Computed values

Crystal	Symmetry	Case	Theory	Remark	Result
reaction Mo(PhEt)2* → Mo(cyclo[C(CHCH3)CHCHCHCHCH])(PhEt)* + H* on Mo(110) precovered with 4.6 O per nm²	-	1.75 nm² cell, PhEt: ethylbenzene	harmonic transition-state theory on r²SCAN+rVV10//rev-vdW-DF2	the same calculation in rev-vdW-DF2 missed its lab check on clean surfaces' barriers; any barrier to entering the layer is left out; may be too fast, as any rise to the separated fragments isn't counted	log10 of the unblocked reaction probability per gas-surface encounter at 300 °C (no blocking by the layer) 0.0
methylated amorphous SiO2 with 2.8 × 10¹⁴ Si-CH3/cm² and 1.4 × 10¹⁴ OH/cm² (SiOCH model)	-	(tert-butylimido)tris(dimethylamido)tantalum adsorbed, 1.45 nm² cell, gas at 10 Pa	transition-state theory on ωB97M-V//r²SCAN+rVV10	not checked against measurements; one patch of a glass that a learned potential made; the slab may have a lower form	log10 of the fractional coverage of physisorbed or chemisorbed intact molecules in equilibrium with the gas at 250 °C, not counting reactions -7.4
single Ag adatom on the Ta(110) surface	-	-	transition-state theory on r²SCAN+rVV10	this method missed its lab check on barriers	rate constant k_hop(25 °C) per path, easiest direction 1.7e+07 s⁻¹; rate constant k_hop(100 °C) per path, easiest direction 1.5e+08 s⁻¹; rate constant k_hop(250 °C) per path, easiest direction 1.9e+09 s⁻¹; rate constant k_hop(400 °C) per path, easiest direction 7.6e+09 s⁻¹
adsorbate-free Cu(111)	-	surface Cu atom (bonded to 9 Cu, and to Al of the adsorbate; level with the adsorbate-free surface's top heavy atom; one of 2 alike) beside intact adsorbed AlMe2F, coverage 1.14 per nm²	r²SCAN ΔSCF on r²SCAN+rVV10 geometries	its lab check passed, but had no case like this	EB(Cu 2p3/2) (EF = 0, calibrated to one experimental line) 932.72 eV; copper 2p3/2 core-electron binding energy shift (ΔCEBE) from the same level in the substrate -0.08 eV; Cu 2p3/2 BE shift from the substrate line (initial-state part only) -0.12 eV; final-state contribution to the Cu 2p3/2 core-level shift relative to the substrate peak 0.04 eV
one Ca atom on free-standing pristine monolayer GaSe	-	-	r²SCAN+rVV10	not checked against measurements	out-of-plane migration barrier through the layer from the landing site 1.45 eV
the gas-phase reaction Sn(OiPr)4 + H2O → Sn(OH)(OiPr)3 + iPrOH	-	-	ωB97M-V//PBE0-D3(BJ)	not checked against measurements	reaction enthalpy at 298 K 8.8 kJ/mol; ΔG (298 K, 1 bar) -9 kJ/mol; ΔG (500 K, 1 bar) -23 kJ/mol; ΔG (700 K, 1 bar) -37 kJ/mol
gaseous AlCl(NCO)	-	name: chloro(isocyanato)aluminium	binary-encounter-Bethe (BEB) theory on Hartree-Fock orbitals with an ωB97M-V threshold	not checked against measurements	maximum total ionisation cross section by electron impact 9.73 Å²; electron energy at the ionization cross section maximum 76 eV
gas-phase ligand exchange WH2Cp2 + Al(CH3)3 → WH(CH3)Cp2 + AlH(CH3)2	-	-	transition-state theory with Eckart tunneling on r²SCAN-D4//ωB97X-D3(BJ)	not checked against measurements	log10 of the bimolecular rate constant in cm³/(molecule·s) at 100 °C (high-pressure limit) -36.2; log10 of the bimolecular rate constant in cm³/(molecule·s) at 200 °C (high-pressure limit) -31.8; log10 of the bimolecular rate constant in cm³/(molecule·s) at 300 °C (high-pressure limit) -29.0; log10 of the bimolecular rate constant in cm³/(molecule·s) at 400 °C (high-pressure limit) -26.9
amorphous Y2Si2O7	-	reaction Si-O + H2O → Si-OH + H-O of one molecule with one Si-O bond, at one 1.57 Å bond picked for a low transition state, with the attacked Si bonded to 4 O, and the leaving O to 1 Si and 1 Y at an angle of 139° to the bond, at the transition state	r²SCAN+rVV10	a learned potential made the glass; other bonds change too; the highest of 2 saddles; the attacked bond doesn't fully break; a higher saddle may lie on the way	Bader charge on Si at the site of attack 3.22 e; Bader effective charge of the departing O atom -1.50 e; net Bader charge on the reacting molecule's O -1.38 e; QTAIM charge of the transferred H atom 0.68 e
cerium-doped Pca2_1 HfO2 (6.25% of cation sites) with the dopants filling neighbouring cation planes perpendicular to the polar c axis successively	-	stress-free, Hf30Ce2O64 cell	DFT-PBEsol	not checked against measurements	Hill-averaged bulk modulus 217 GPa; G_VRH 108 GPa
HfCl3 + NCO dissociation channel of the isolated HfCl3(NCO) molecule	-	-	ωB97M-V//ωB97X-D3(BJ)	not checked against measurements	BDE at 0 K 5.42 eV
amorphous In-Ga-Zn oxide (In:Ga:Zn = 1:3:2)	-	Ga atom (bonded to 4 O; 2.80 Å from the defect) at an O vacancy holding one H (charge -1; as H on metal; the missing O was bonded to 1 In and 2 Ga; nearest metals Ga at 1.8 Å, Ga at 2.0 Å, Ga at 2.8 Å, In at 3.0 Å and Zn at 3.3 Å)	LAK on r²SCAN geometries	such values missed their lab check; a learned potential made the glass; metals trap two of the electrons, and in HSE06 such forms are almost never as stable as charge +1; includes a lasting rearrangement of the glass	⁷¹Ga quadrupole coupling constant (C_Q) -15.6 MHz
tetragonal (P42/nmc) ZrO2	-	clamped to the polar phase's (111) plane at +2% biaxial strain, in its own lowest orientation	HSE06 on r²SCAN+rVV10 geometries	not checked against measurements	calculated band gap 5.68 eV
α-Al2O3	R-3c	Y on Al's site, net spin 1 μB at charge +1 and 0 μB at charge 0	HISS	from an extrapolated curve; such barriers missed their lab check, and real ones can be far lower	Eb,p (classical, CC diagram, q = 0 before capture) 0.10 eV; Eb (Marcus), hole capture, q = 0 0.11 eV
orthorhombic Si2CN4	Aea2, No. 41	point defect As(i), with the pure elements as reservoirs	hybrid DFT (HSE06)	a lower state may be missing; not checked against measurements	E_form at the VBM (q = -1) 6.86 eV; E_form at the VBM (q = -2) 11.27 eV; E_form at the VBM (q = -3) 16.30 eV
dissociation of adsorbed SiIOCH(CH3)2 into adsorbed CH3CH(CH3)O and SiI on the Si-terminated C54 TiSi2(111) surface	-	-	r²SCAN+rVV10//rev-vdW-DF2	the same calculation in rev-vdW-DF2 missed its lab check	activation energy from the adsorbed reactant 0.78 eV
reaction SiClI2* → SiI2* + Cl* on Si-terminated ZrSi2(021) (axes c < a < b)	-	-	harmonic transition-state theory on RPBE//rev-vdW-DF2	the saddle has no imaginary mode on a rigid slab; the surface itself rearranges; the saddle is mainly another motion than the bond's breaking	log10 k_fwd (s⁻¹) at 200 °C 6.5; log10 k_fwd (s⁻¹) at 300 °C 7.5; log10 k_fwd (s⁻¹) at 400 °C 8.2; log10 of the reverse rate constant in s⁻¹ at 300 °C, per site at unit coverages 1.0
orthorhombic ZrIr	Cmcm, No. 63	r2SCAN structure, axes a < c < b	r²SCAN + Boltzmann transport with a constant relaxation time	this method missed its lab check on Hall coefficients for a constant mean free path; a component's sign depends on the scattering that is assumed; so anisotropic that a polycrystal's value can lie far from the mean	ordinary RH at 295 K (H ∥ a, low-field limit, negative if electron-like) 13.2 ×10⁻¹⁰ m³/C; weak-field ordinary Hall coefficient at 295 K with the magnetic field along the b axis -0.576 ×10⁻¹⁰ m³/C; ordinary weak-field Hall coefficient at 295 K with the field along the c axis (negative for electron-like carriers) 2.58 ×10⁻¹⁰ m³/C; low-field ordinary Hall constant at 295 K, averaged over field directions (positive if hole-like) 5.06 ×10⁻¹⁰ m³/C
4-atom Bi cluster on the Ti(0001) surface	-	lowest form found, unreacted with the surface	r²SCAN+rVV10	this method missed its lab check; the slab's magnetism may be an artefact	binding energy per atom relative to isolated adatoms (positive = bound) 0.02 eV; Eb/n relative to isolated gas-phase atoms (positive = bound) 4.11 eV
aqueous species Ga(CH5N)(H2O)5³⁺	-	octahedral, singlet, ligand bound by 1 amine N; ligand, in any protonation state: methylamine	B3LYP-D4/C-PCM with no outer waters	-	highest harmonic frequency 3792 cm-1
perovskite-phase CaTiO3 with Ca and O vacancies (1 and 1, respectively, per 8 formula units)	-	lowest arrangement found, stress-free, space group P1	DD-PBE0 on r²SCAN+rVV10 geometries	not checked against measurements; functionals give different space groups	calculated band gap 4.10 eV
β-Si3N4	-	point defect Pt(Si)	r²SCAN with HSE06 band edges	spin-orbit coupling matters here, and is left out; less sure for a partly filled d or f shell; an unsure finite-size correction; a charge may not be stable; the host's gap may be too narrow	charge-state transition level (2−/3−) referenced to the VBM 3.61 eV; charge-state transition level (2−/3−) under the CBM 2.15 eV
acidic hydrolysis of Si(OSiH3)(NH2)2-NHSiH3 (a SiON cluster model) at the Si-N bond by H3O⁺ in aqueous solution	-	3 further explicit waters, etchant at 1 mol/L, associative path	LC-ωPBE-D3(BJ)/SMD//B3LYP-D4	this method missed its lab check	relative Gibbs energy of the pre-reactive complex (25 °C, separated reactants as zero) -7.0 kJ/mol; ΔG of TS1 for Si-O bond formation at 25 °C with respect to the separate reactants 8.7 kJ/mol; Gibbs free energy at 25 °C of adduct intermediate Int1 referenced to the infinitely separated reactants -16.7 kJ/mol; free energy of intermediate 2 (an adduct) with respect to the isolated reactants at 25 °C -5.6 kJ/mol; Gibbs energy ΔG at 25 °C of the third intermediate (an adduct) referenced to infinitely separated reactants -61.6 kJ/mol; ΔG(TS4) vs. separated reactants (Si-O formation, 25 °C) -24.0 kJ/mol
4H-SiC (11-20) surface with the remaining sites H-covered	-	reaction SiH2(g) → SiH2* (addition to dangling bonds; the Si atom bridges the two sites) at two bonded surface atoms (bare Si and bare C), 1.07 nm² cell	rev-vdW-DF2//r²SCAN+rVV10	not checked against measurements; a structure isn't fully relaxed	E_rxn (product vs. separated reactants) -3.19 eV
gas-phase reaction SiH2(NMe2)2 + HF → SiH2F(NMe2) + HNMe2	-	-	PBE0-D3(BJ)	not checked against measurements; the barrier from the reactants' complex may be much higher	ΔH‡ (298 K), one step, relative to separated reactants -1.4 kJ/mol; single-step activation entropy from isolated reactants at T = 298 K, p = 1 bar -156 J/(mol K)
gas-phase reaction Hf(CH3O)3Cp + Si(OH)2(OSiH3)2 → Hf(OSi(OH)(OSiH3)2)(CH3O)3 + CpH	-	second reactant: a molecular model of a geminal silanol; surface modeled: silica	ωB97X-D3(BJ)	-	new Hf–O bond length in the first product 1.98 angstrom; BO_Mayer(Hf–O) of the new bond in product 1 0.87; Hirshfeld stockholder charge on the first product's hafnium atom 0.88 e; length of the newly formed H–C bond in the second product 1.11 angstrom; MBO(H–C) for the new bond in the second product 0.92
gaseous iPr-amd	-	name: the neutral radical of the N,N'-diisopropylacetamidinato ligand	ωB97M-V//ωB97X-D3(BJ)	-	adiabatic electron affinity Eea 1.90 eV
amorphous Ga-Zn mixed oxide with a molar Ga-to-Zn ratio of 1:5	-	O atom (neighbours Zn at 1.94 Å (which has 4 O), Zn at 1.99 Å (4 O), Zn at 2.00 Å (4 O), Ga at 2.09 Å (5 O); 2.42 Å from the defect) at interstitial H (charge 0; as H on metal; nearest metals Zn at 1.7 Å, Zn at 1.7 Å, Zn at 2.4 Å, Ga at 3.0 Å and Ga at 3.3 Å)	HSE06 on r²SCAN geometries	a learned potential made the glass; this form is never the stable one in HSE06	A_iso(¹⁷O) -21.4 MHz; principal ¹⁷O hyperfine coupling constant of smallest magnitude 0.0 MHz; ¹⁷O HFC tensor principal value of intermediate magnitude -0.2 MHz; largest-magnitude principal value of the ¹⁷O hyperfine tensor -64.0 MHz
InGaZnO4 (amorphous)	-	Zn atom (bonded to 4 O; to 5 O without the defect; 3.74 Å from the defect) at an O vacancy holding one H (charge -1; as H on metal; the missing O was bonded to 2 In, 1 Ga and 1 Zn; nearest metals In at 1.6 Å, In at 2.0 Å, Zn at 2.2 Å, Ga at 3.3 Å and Ga at 3.4 Å)	DFT (r2SCAN)	such values missed their lab check; a learned potential made the glass; metals trap two of the electrons, and in HSE06 such forms are almost never as stable as charge +1; the sign means little, as η is near 1	⁶⁷Zn quadrupole coupling constant (C_Q) 18.0 MHz; quadrupole asymmetry parameter η 0.96
gaseous CFCFO	-	-	ωB97M-V//ωB97X-D3(BJ)	not checked against measurements; a ground state's spin is unsure	adiabatic ionization energy 10.38 eV
interstitial B at the coincidence interface of B20 CoSi(001) with O-terminated α-quartz SiO2(0001)	-	one solute atom per 1.54 nm², matched at 8:7 surface cells, rotated by 0°, SiO2 strained by 2.9% and 1.8%	DFT (r2SCAN)	not checked against measurements; an idealized interface, with no sites tried inside the SiO2; the partner has distorted; the host has moments that may be an artifact; the interface was relaxed in a higher electronic state; the conductor would break within itself first; the fracture surfaces are metastable; the bare oxygen-rich face may have a lower form	free-surface segregation energy from an interstitial site in bulk CoSi (negative if bound), solute on the CoSi fracture surface -3.20 eV
rhodium interstitial in hydrogenated silicon nitride glass (SiN:H), 20 at.% hydrogen	-	charge -1, Fermi level at mid-gap, mean over cells' lowest sites	HSE06 on r²SCAN geometries	not checked against measurements; the glass is a bond-switching model; the glass settled further in some cells	E_sol vs. isolated Rh atom -3.23 eV